Simulation summary

HSE06 ΔSCF predicts that a Si atom (bonded to 3 O at 1.61 to 1.62 Å and 1 S at 2.10 Å; bonded to the added S; 1.7 Å into the amorphous SiO2 from the interface) at an N dangling bond (backed by two Si) with S in place of the N (charge 0; 2.1 Å into the amorphous SiO2 from the interface) in a stack of nitrided SiO2 on (001) silicon (remark: atoms' shifts narrowly missed their lab check; one small model of the interface; the frozen core made Si's shifts 12% too large in test molecules) has a core-level Si 2p binding-energy shift (relative to the same atom without the defect) of 0.09 eV. HSE06 ΔSCF on r²SCAN geometries gives the Ge_Si-H_i complex in Si (charge -1, atom: Si with 1 H at 1.64 Å, 3 Si at 2.34 Å and 1 Ge at 2.58 Å, 1.6 Å from the defect) (remark: such values missed their lab check; one k-point can split like atoms by about 0.3 eV; the frozen core may make Si's shifts 10 to 20% too large; it gave Si-H's shift the wrong sign) a core-level Si 2p binding-energy shift (relative to the perfect crystal) of -0.47 eV.